First-principles data

- Zr-Au-Ga compound ZrAuGa (P63mc): HSEsol density of states within about 0.2 eV of the Fermi level 0.225 states/eV per atom